Simulation summary

H in an interstitial position in tetragonal In1 Na1 S4 Sn1 [I-4] was studied in r²SCAN+rVV10 with HSE06 band edges, where its unpaired-electron count n_unp at a net charge of +1 equals 0.00, its unpaired-electron count n_unp at a net charge of 0 equals 1 and its unpaired-electron count n_unp at a net charge of -1 equals 0.00.
Within r2SCAN meta-GGA, the (0 1 0) orthorhombic C2 Cu1 K2 O6 surface [Fdd2] (O termination above O, a half-occupied layer of C and KO) is found to have a m_loc of the uppermost Cu sites of 0.61 Bohr magnetons.
Within DD-RSH-CAM, Se on the Bi site in orthorhombic Bi₂Se₃ (site 4c at 0.01 0.25 0.17) is found to have a charge-state transition level (+1/-1) referenced to the VBM of 0.72 eV and a charge-state transition level (+1/-1) under the CBM of 0.75 eV.
A F-for-S substitution in orthorhombic ordered MgSe₀.₇₅S₀.₂₅ [Pmn2₁] was studied in r²SCAN+rVV10 with HSE06 band edges, where its unpaired-electron count n_unp at a net charge of +1 equals 0.00, its unpaired-electron count n_unp at a net charge of 0 equals 1 and its unpaired-electron count n_unp at a net charge of -1 equals 0.00.
Si on P's site in beta-CdP2 [P43212] (site 8b at 0.19 0.71 0.43) was studied in r²SCAN with HSE06 band edges, where its zero-phonon line for electron capture in charge state 0 equals 1.41 eV, its relaxation energy for electron capture in charge state 0 equals 0.16 eV, its avg. phonon energy (e⁻ capture at q = 0) equals 31 meV, its lower-bound Huang-Rhys factor for capture of an electron by the defect with charge 0 equals 5.2, its classical barrier for nonradiative electron capture in the 0 charge state equals 2.44 eV and its photoluminescence peak energy for radiative recombination of a conduction-band electron with the defect in charge state 0 equals 1.25 eV.
A missing O atom in monoclinic Lu2 O11 Ti4 [C2/c] (site 8f at 0.13 0.2 0.95, in the growth that favours it most) was studied in r²SCAN with HSE06 band edges (remark: further charges may be stable), where its defect formation energy at the valence band maximum (q = +2) equals -5.37 eV, its defect formation energy at the valence band maximum (q = +1) equals -1.78 eV and its defect formation energy at the valence band maximum (q = 0) equals 2.08 eV.
The (011) surface of Sb2S3 [P21/m] (ending in S over S and S) was studied in r²SCAN+rVV10, where its outward displacement of the outermost S atoms relative to the slab centre equals 0.08 Å.
An Al-for-Sn substitution in orthorhombic Ca2 O4 Sn1 [Imma] (in the growth that favours it most) was studied in r²SCAN with HSE06 band edges (remark: further charges may be stable), where its formation energy with the Fermi level at midgap equals 1.56 eV.